Calculated properties

[HSE06 hybrid DFT] LaCoPbGeSi [Imm2]: calculated bandgap energy = 0.0 eV
[r²SCAN+SOC] tetragonal Ga2Se2Te [I4_1md], bromine atom occupying a selenium lattice site (Br_{Se}), substituted fraction x = 1/16 (remark: doubtful: it includes the strain energy of another functional's geometry): substitutional energy = 1.4 eV
[DFT (PBEsol)] V7Pd [I4/mmm], Ni substituting for Pd, 1 in 4: substitutional energy = 0.3 eV
[r2SCAN meta-GGA] orthorhombic Pt6Ni5P [Immm], palladium atom occupying a nickel lattice site (Pd_{Ni}) (site 3 of 3), dopant: Pd, 20%: lattice constant a = 3.986 Å, lattice parameter b = 7.104 Å, c-axis length = 11.49 Å, ⟨d_NN⟩ (dopant site, 12-fold coordination) = 2.740 Å, change in average atomic volume = 2.762 %
[PET-OMAD-S (machine-learned potential)] tetragonal CaPd2SiP [I4mm]: elastic stiffness constant C44 = 57.29 GPa, Poisson's ratio (Hill) = 0.317, isotropic aggregate V_P = 5.377 km s⁻¹, transverse sound velocity v_t of the polycrystalline aggregate = 2.781 km s⁻¹, Debye temperature from elastic wave velocities = 363.4 K
[AM05] rhombohedral ordered Sn0.5Ge0.5Se0.5Te0.5 [R3m], (010) face, 6.3 Å thick film: EA = 4.0 eV
[HSE06 hybrid DFT] monoclinic Pd5CuGa6 [C2/m], neutral gallium vacancy (V_{Ga}) (8-fold site), relative to the pure elements, supercell of 36 atoms (remark: doubtful: it includes the strain energy of another functional's geometry): energy of formation = 0.2 eV
[PET-OMat-S (machine-learned potential)] Cu3Au-type MnPt3, palladium atom occupying a manganese lattice site (Pd_{Mn}), substituted fraction x = 1/8: substitutional energy = 1.4 eV